ordered Al0.625In0.375Se (space group Cm)
functional: PBEsol+D3(BJ)
remark: doubtful: it includes the strain energy of another functional's geometry
ΔE_mix vs. P63/mmc InSe and P63/mmc AlSe: -4.666 meV per atom